{"formula": "Mo₂OBr₂", "sg": "C2/m", "xc": "r2SCAN+U+rVV10", "energy gain of the most stable altermagnetic configuration over the lowest non-altermagnetic one [meV per magnetic atom]": -1.0}
{"formula": "TiW₂B₄", "sg": "Immm", "xc": "DFT (r2SCAN)", "net spin moment [μB per atom]": 0.00}
{"formula": "BiZn2RhO5", "sg": "Pmmm", "xc": "r2SCAN+rVV10", "net spin moment [μB per atom]": 0.00}
{"formula": "ZnCo₃Fe₇GeO₁₆", "sg": "Cm", "xc": "r2SCAN+U", "heat of formation [eV atom⁻¹]": -1.63}
{"formula": "Sr₅CaRu₃H₁₈", "sg": "I4̄m2", "xc": "DFT (r2SCAN)", "shear modulus μ [GPa]": 35, "Young's modulus E [GPa]": 87}
{"formula": "V₅Fe₁₀Ga₄Ge", "sg": "I4/m", "case": "double counting: fixed, bands: pbesol, kelvin: 600", "xc": "PBEsol+DMFT at 600 K with a fixed double counting, paramagnetic", "charge gap of the paramagnetic DMFT solution [eV]": 0.0, "DMFT mass enhancement": 1.63, "DMFT Sommerfeld coefficient Cel/T per formula unit [mJ/(mol K²)]": 58.0, "largest long-time local moment (z component, paramagnetic DMFT) [μB]": 0.33, "maximum instantaneous local moment along a single axis (DMFT) [μB]": 1.77}
{"formula": "CuZnO2", "sg": "C2/m", "xc": "DFT (r2SCAN)", "bulk modulus B [GPa]": 161}
{"formula": "Bi2Sb2Po2Te", "sg": "R-3m", "xc": "DFT (r2SCAN)", "heat of formation [eV atom⁻¹]": -0.14}
{"formula": "Cr₂Mn₃(105) surface", "sg": "I4/mmm", "xc": "r2SCAN+rVV10", "electron work function [eV]": 4.70}
{"formula": "La₈Fe₄Ti₄P₃N₁₂S", "sg": "P4mm", "xc": "DFT (r2SCAN)", "average volume per atom [Å3/atom]": 15.5}
{"formula": "PrH3", "sg": "Fm-3m", "case": "(111) surface", "xc": "DFT (r2SCAN)", "remark": "4f levels left out", "valence band maximum below the vacuum level [eV]": 3.27}
{"formula": "Ir₂OS₃", "sg": "P2₁/c", "xc": "r2SCAN+rVV10", "heat of formation [eV atom⁻¹]": -0.56}